r2SCAN+rVV10 gives Hg2CuRb3Cl9 (P-3m1) an E_form of -1.43 eV/atom.